[RS-DDH] InAl3P4 (Amm2), on the lattice of GaAl3P4: calculated band gap Eg = 1.9 eV
[rMS-RPBEl] full-Heusler ZrCo₂Ga (Fm3̄m, No. 225): calculated band gap Eg = 0.0 eV
[M06-SX] cubic AgPdSn (F4̄3m, No. 216): calculated band gap Eg = 0.0 eV
[r2SCAN] Pt6NiBi (P4/mmm): calculated band gap Eg = 0.0 eV
[PBEsol] triclinic Cu₂ZnSnO₄ (P1̄, No. 2), C2/m ordering: calculated band gap Eg = 0.4 eV
[HSE06] HfAu4Zn (F-43m), on the lattice of HfCu4Zn: calculated band gap Eg = 0.0 eV
[HSE06] tetragonal HfZrTiO₆ (I4mm, No. 107): calculated band gap Eg = 2.9 eV
[HSE06+D3(BJ)] triclinic C₂₀H₁₀N₄S₂ (P1̄, No. 2), under 2 GPa (remark: doubtful: the cell isn't fully relaxed): calculated band gap Eg = 1.0 eV
[SG4] tetragonal Hf₂Ni₂Au (P4/mbm, No. 127), (100) in-plane biaxial strain of -2%: calculated band gap Eg = 0.0 eV
[r2SCAN] hexagonal LuTiZr₆ (P6̄m2, No. 187): calculated band gap Eg = 0.0 eV
[HSE06+D3] cyclohexasulfur (elemental sulfur), (112̄0) in-plane biaxial strain of -1.5%: calculated band gap Eg = 3.4 eV [measured: unstrained S (native sulfur, Fddd): band gap = 2.6 eV (approximate)]
[r2SCAN+D3(BJ)-ATM] Mo3Te4 (R-3), +2% uniaxial strain along [0001]: calculated band gap Eg = 0.0 eV [measured: unstrained Mo3Te4 (hR15, R-3): band gap = 0 eV (a metal, no gap)]